Simulation summary

Formula & Case & Functional & Remark & ΔHr(T = 298 K) [kJ/mol] & Reaction free energy ΔG at 100 °C and 1 bar [kJ/mol] & Reaction free energy ΔG at 200 °C and 1 bar [kJ/mol] & Reaction free energy ΔG at 300 °C and 1 bar [kJ/mol] & Reaction free energy ΔG at 400 °C and 1 bar [kJ/mol] \\
\hline
gas-phase abstraction Cu(P(CH3)3)(acac) + O → Cu(P(CH2)(CH3)2)(acac) + OH & acac: acetylacetonate & ωB97M-V//ωB97X-D3(BJ) & this method missed its lab check on transition metals' reaction enthalpies & -12.0 & -19.3 & -21.2 & -23.2 & -25.2 \\